[PBEsol on rescaled r2SCAN geometries] RuAl [Pm-3m], free-standing 2.95 nm thick (110) film, 14 atomic layers, with 7.9 O atoms/nm² adsorbed in an ordered layer on the top face (remark: functionals differ widely on its moments): maximum atomic magnetic moment = 0.00 Bohr magnetons
[hybrid DFT (HSE06)] V_O–N complex near the a-SiO2/a-InGaZnO4 interface, 2.2 angstroms inside the InGaZnO4 (amorphous) from interface 1 (remark: one site in one model): spin-only total magnetic moment of the supercell, charge state +2 = 1 Bohr magnetons, d_min of the N atom (bond to O, q = +2) = 1.336 Å, IAO atomic charge of N for the defect in charge state +2 = -0.47 e, peak single-atom spin from Hirshfeld population analysis, on N, in the +2 charge state = 0.60 Bohr magnetons
[HSE06-D3(BJ)//r2SCAN+rVV10] (2×1) Si0.5Ge0.5(100) with one hydrogen atom chemisorbed on each atom of the surface dimers, etch step (*Ge)(*Si)Si(OH)2 + H2O(g) → (*Ge)Si(OH)3 + *SiH (H2O breaking the Si-Si back bond; once the site has reacted with 1 H2O), at the Si that starts bonded to O at 1.64, O at 1.65, Si at 2.36 and Ge at 2.41 Å, whose 2.36 Å bond breaks, 1.22 nm² cell (remark: its k-points omit Γ, so the gap may be too wide; one random arrangement of the alloy): calculated pre-reaction bandgap of the thin slab with surface states = 2.10 eV, energy of the highest occupied state of the initial slab, referenced to vacuum = -5.20 eV, slab LUMO energy vs. vacuum before the reaction step = -3.09 eV, calculated transition-state bandgap of the thin slab with surface states = 1.76 eV, calculated band gap of the thin slab with adsorbed products, including surface states = 2.19 eV
[hybrid DFT (HSE06)] hafnon (HfO4Si), v_Hf center, net charge +2, spin quantum number 1, approx. C2 local symmetry (remark: the state is in doubt): total spin population on the Hf atoms = -0.02 electrons, total spin population on the O atoms = 2.03 electrons, total spin population on the Si atoms = -0.01 electrons
[PBEsol (partly with r2SCAN force constants) + T-matrix and Boltzmann transport] corundum-type Ga2O3, Zn_Ga center, q = -1, defect density 1×10²⁰ cm⁻³, RTA at 300 K, without phonon-carrier scattering (remark: the same calculation in r2SCAN missed its lab check on dopants that give free carriers; the defect's scattering is probably a little low): phonon frequency at 50% thermal conductivity accumulation = 2.5 THz, phonon mean free path at 50% cumulative thermal conductivity = 65 nm
[rev-vdW-DF2] pristine m-WO3(001), ordered monolayer of the carboxylic acid C3H6O2 (R-COOH → RCOO* + H*, R = ethyl, H* on a surface anion), 3.69 molecules per square nanometre, with 2 in the computational cell (remark: this kind of calculation missed its lab check; such changes were mostly too negative; protons moved, so the layer isn't quite the equation's product): surface-dipole contribution to the work function change on coating (vacuum-level step, no band bending) = -2.03 eV
[LAK + Landauer transport] the asymmetric 40.5° grain boundary (5 -14 3)/(-5 -13 6) (Σ23) in fcc Cu (remark: the same calculation in r2SCAN missed its lab check): specific resistance = 0.200 fΩ m², mean electron reflectivity = 18.5 %, ballistic Landauer conductance per unit area = 0.9217 ×10¹⁵ S/m²
[r2SCAN-D4//PBE0-D3(BJ)] gas-phase reaction Ag(NMe2) → AgH + MeN=CH2 (remark: not checked against measurements): reaction enthalpy change, ΔH_rxn (298 K) = 43.1 kJ/mol
[LAK on r2SCAN geometries] amorphous InGaZnO4 cooled from the melt at 270 K/ps, metal with a share of the trapped electrons at an O vacancy (charge 0) (remark: such values missed their lab check; a learned potential made the glass; some sites aren't minima in HSE06; some sites include a lasting rearrangement of the glass): average magnitude of C_Q(⁶⁷Zn) over 11 such Zn sites = 25.9 MHz, smallest absolute ⁶⁷Zn NQCC (C_Q) of 11 sites with Zn in that position = 9.3 MHz, ⁶⁷Zn C_Q magnitude (max of 11 Zn sites) = 47.5 MHz, site-to-site variation in the absolute ⁶⁷Zn quadrupole coupling constant C_Q (1σ, 11 zinc sites) = 12.8 MHz
[RPBE] Ni diffusion along the Σ5 (210)[001] symmetric tilt grain boundary in fcc Ag (remark: the same calculation in r2SCAN missed its lab check; may depend on the cell's width): segregation energy relative to the most stable site in bulk Ag (negative = favourable) = -0.26 eV
[ωB97M-V//ωB97X-D3(BJ)] gaseous AlCl2(dmae), name: dichloro(2-dimethylaminoethoxo)aluminium: O 2p character of the vertically ionized orbital = 64 %, Cl 3p character of the vertically ionized orbital = 15 %, H 1s character of the vertically ionized orbital = 13 %, C 2p character of the vertically ionized orbital = 5 %, RMS radius of the vertically ionized orbital = 1.8 Å
[HSE06 on r2SCAN geometries] amorphous oxide with a metal composition of In:Ga:Zn = 5:1:3, H atom (of a hydroxyl; nearest O at 1.000 and 1.71 Å; its O has In at 2.14 Å (which has 5 O), In at 2.20 Å (6 O), In at 2.60 Å (5 O)) at an O vacancy holding two H (charge +2; as one H on metal and a hydroxyl; the missing O was bonded to 3 In and 1 Zn; nearest metals In at 2.1 Å, In at 2.1 Å, In at 2.6 Å, Zn at 2.7 Å and In at 3.6 Å) (remark: such values missed their lab check, which had only other elements; a learned potential made the glass; includes a lasting rearrangement of the glass): ²H C_Q = 0.196 MHz, η (EFG) = 0.01
[PBEsol ΔSCF on r2SCAN+rVV10 geometries] α-cristobalite SiO2(101) with 4.9 single silanols per nm², Hf atom (in C6H19GaHfN3O2; bonded to O and 3 N) of the adsorbed product of the step Ga-O-H* + Hf(NMe2)4 → Ga-O-Hf(NMe2)3* + HNMe2 (earlier: GaMe3 binds at O-H and loses Me as CH4, then H2O replaces the grafted group's Me with OH, releasing CH4 (twice)), coverage 0.61 per nm² (remark: its lab check passed, but had no case like this; its calibration, in a metal, may not carry over; the product may have lower forms; less sure for a transition metal in a compound): binding energy E_b of the hafnium 4f7/2 level with respect to the vacuum level of the surface without adsorbates (calibrated to one measured line) = 20.53 eV
[B2GP-PLYP-D3(BJ)//ωB97X-D3(BJ)] gas-phase dissociation RuCp(CO)2 → Ru(CO)2 + Cp (remark: not checked against measurements): ΔE_diss(0 K) = 4.16 eV
[DD-PBE0 on HSE06 geometries] 4H-CSi [P63mc, No. 186], Ti_i center, 4H polytype, charge +2, spin 1, about C3v symmetry, nucleus: Ti with 6 C at 2.09 to 2.34 Å and 6 Si at 2.22 to 2.53 Å, part of the defect and with the most spin: Voronoi spin population of the atom = 1.096 electrons
[PBEsol ΔSCF on r2SCAN+rVV10 geometries] hydroxylated monoclinic ZrO2(-111) surface (4.5 bridging OH/nm²), surface Zr atom (bonded to 6 O, and to N of the adsorbate; 1.2 Å below the adsorbate-free surface's top heavy atom) beside the adsorbed product of the step (O)2Zr(NMe2)2* + H2O → (O)2Zr(NMe2)(OH)* + HNMe2 (earlier: Zr(NMe2)4 binds at O-H and loses NMe2 as HNMe2, then the grafted group loses NMe2 as HNMe2 to another O-H), adsorbate coverage of 0.75 per nm² (remark: its lab check passed, but had no case like this; the product may have lower forms; less sure for a transition metal in a compound): Zr 3d5/2 BE shift from the substrate signal = 0.01 eV
[harmonic transition-state theory on RPBE//rev-vdW-DF2] loss of one H atom from adsorbed CH3CH(CH3)CH3 to the Al/Ni-terminated NiAl(110) surface, leaving CH3CH(CH2)CH3* and H*: lg(k_rev/s⁻¹) at 300 °C, site-normalised, unit coverages = 8.2, base-10 logarithm of the reactive sticking coefficient at 300 °C = -18.2
[PBEsol + Boltzmann transport with a constant mean free path] AlLa3 [Pm-3m, No. 221], relaxed using the r2SCAN functional (remark: not checked against measurements; the lattice has imaginary phonons at 295 K in one or more functionals): orbital contribution to the transverse MR ratio (3-axis avg., B·λ = 100 T·nm) = 1.9 %, orbital contribution to the transverse MR ratio (3-axis avg., B·λ = 1000 T·nm) = 45 %, orbital Δρ_∥/ρ_0 averaged over three axes at Bℓ = 100 T·nm = 1.5 %, orbital Δρ_∥/ρ_0 averaged over three axes at Bℓ = 1000 T·nm = 37 %
[transition-state theory with Eckart tunneling on ωB97M-V//ωB97X-D3(BJ)] the gas-phase silylation Rh(CH2CHCH2)(CO)2 + SiH4 → Rh(SiH3)(CO)2 + CH3CHCH2 (remark: not checked against measurements): log10(k_∞/cm³ molecule⁻¹ s⁻¹) at 100 °C = -20.5, log10(k_∞/cm³ molecule⁻¹ s⁻¹) at 200 °C = -18.9, log10(k_∞/cm³ molecule⁻¹ s⁻¹) at 300 °C = -17.9, log10(k_∞/cm³ molecule⁻¹ s⁻¹) at 400 °C = -17.1
[hybrid DFT (HSE06)] interstitial oxygen in amorphous indium gallium oxide (In:Ga = 3:1), at a site where it rests at charge 0 as a peroxide ion, with O bonded to Ga at 2.03 Å, Ga at 2.03 Å, In at 2.22 Å, and O bonded to In at 2.25 Å, In at 2.29 Å (remark: a learned potential made the glass; not checked against measurements, and a related check on crystals missed; a single hole may be bound too weakly; one site in one model): effective correlation energy U = -1.22 eV
[r2SCAN on HSE06 geometries] wurtzite AlN, v_N center, charge 0, spin 1/2, about Cs symmetry, nucleus: N with 4 Al at 1.88 to 1.89 Å, 3.74 Å from the atom with the most spin, mean of 2 alike: ¹⁴N nuclear quadrupole coupling constant = -0.16 MHz, Voronoi spin population of the atom = 0.034 electrons
[harmonic transition-state theory on RPBE//rev-vdW-DF2] the reaction RuO2* → RuO* + O* on Ru(0001) precovered with 5.9 I per nm², 1.02 nm² cell (remark: the barrier may be too high, as the path starts above the reactants' lowest state): log10 of the forward rate constant in s⁻¹ at 200 °C = 8.0, log10 of the forward rate constant in s⁻¹ at 300 °C = 8.8, log10 of the forward rate constant in s⁻¹ at 400 °C = 9.4, lg(k_rev/s⁻¹) at 300 °C, site-normalised, unit coverages = 4.0
[r2SCAN + Landauer transport] Co_Mo at the (112)[1-10] STGB in C11b MoSi2, solute concentration per unit boundary area: 1.22 nm⁻² (remark: this method missed its lab check on pure metals' clean boundaries; may not be converged; sensitive to the cell, as the crystal has few channels): Δγ_GB (specific resistance change from the clean GB) = 1.8 fΩ m², specific resistance = 16.7 fΩ m², mean electron reflectivity = 68.4 %, ballistic Landauer conductance per unit area = 0.04104 ×10¹⁵ S/m²
[hybrid DFT (HSE06)] O-site Cl dopant in amorphous InGaZnO (In/Ga/Zn = 1/1/2) (remark: a learned potential made the glass; not checked against measurements; the sites that gave a value needn't be typical): standard deviation across sites of the reaction energy ΔE for V_O (q = 0) + ½Cl2 → filled vacancy (q = +1) at E_F = E_CBM = 0.24 eV
[dielectric-dependent r2SCAN hybrid on r2SCAN geometries] Si [Fd-3m, No. 227], tin impurity on a silicon site at a pure-edge Lomer dislocation, Burgers vector 1/2⟨110⟩, line along ⟨110⟩, glide plane (001), core structure: 5/7 ring, one defect per 15.4 Å of line (remark: the same calculation in r2SCAN missed its lab check; the crystal between the cell's cores is strongly sheared): segregation energy to the dislocation for charge state 0, sign chosen so that positive means attraction = 1.00 eV
[RPBE//r2SCAN+rVV10] bare (10-10) surface of wurtzite ZnO, reaction Zn* + ZrCl4(g) → [1 Zr in Zn's place, with 2 Cl adsorbed]* + ZnCl2(g) at a top Zn atom (originally bonded to 3 O), 1.34 nm² supercell (remark: not checked against measurements): energy of reaction for the conversion = -2.15 eV
[rev-vdW-DF2] SiHOH adsorbed on W(110): shortest interfacial Si–W bond, adsorbate Si to surface W = 2.46 Å, shortest interfacial H–W bond, adsorbate H to surface W = 1.83 Å, adsorbate O–H bond length = 0.97 Å, adsorbate O–Si bond length = 1.65 Å, adsorbate Si–H bond length = 1.73 Å
[RPBE on rescaled r2SCAN geometries] Ir [Fm-3m, No. 225], self-supporting film (orientation (111), thickness 0.67 nm), 3 monolayers, 300 K, transport along [10-1] (remark: not checked against measurements): conductance per unit width in the ballistic limit = 18.0 G₀/nm, Sharvin conductance per unit cross section G_Sh/A = 2.07 ×10¹⁵ S/m², ballistic conductance per area normalized to the bulk value = 1.04, conductivity relative to bulk at the same constant relaxation time = 0.805
[binary-encounter-Bethe (BEB) theory on Hartree-Fock orbitals with an ωB97M-V threshold] gaseous AsH2(OSiMe3), name: (trimethylsiloxy)arsine (remark: not checked against measurements): total electron impact ionisation cross-section at 70 eV = 17.2 Å², total electron impact ionisation cross-section at 100 eV = 16.6 Å², total electron impact ionisation cross-section at 200 eV = 13.0 Å², total electron impact ionisation cross-section at 500 eV = 7.55 Å², total electron impact ionisation cross-section at 1000 eV = 4.55 Å²
[DFT (r2SCAN)] Zn2SnO4 [P4122], Pb on Zn's site, on the 4c site with 4 O neighbours at a mean 1.99 Å: net atomic charge of Pb from Bader analysis, defect charge state +2 = 2.05 e, net atomic charge of Pb from Bader analysis, defect charge state +1 = 1.70 e, net atomic charge of Pb from Bader analysis, defect charge state 0 = 1.43 e
[PBE0-D3(BJ)/SMD//B3LYP-D4] attack of aqueous F⁻, accompanied by NH4⁺, on SiO2 (modeled by the Si(OSiH3)(OH)2-OSiH3 cluster) with rupture of the Si–O bond, 3 additional explicit water molecules, 1 M preassociated etchant, associative pathway (remark: this method missed its lab check): G(reactant complex) − G(separated reactants) at 25 °C = 7.6 kJ/mol, Gibbs free energy change at 25 °C from the separated reactants to transition state 1 (Si-F bond-forming step) = 41.7 kJ/mol, Gibbs free energy of the intermediate (adduct) relative to the separated reactants at 25 °C = 28.2 kJ/mol, ΔG(isolated reactants → transition state 2) for cleavage of the Si–O bond at 25 °C = 65.0 kJ/mol, ΔG of the product complex vs. separated reactants (25 °C) = 23.4 kJ/mol
[r2SCAN+rVV10] amorphous HfAl2O5, one He atom, at one cell's bottleneck, in a ring of 4 Al and 4 O atoms, centred 1.26 Å from the nearest atom of the undisturbed glass, closest contact He to Al 1.84 Å, at the transition state (remark: a learned potential made the glass; bonds of the glass change): Bader effective charge of helium = -0.07 e, max. atomic displ. (host atoms) = 0.72 Å, glass strain energy = 0.57 eV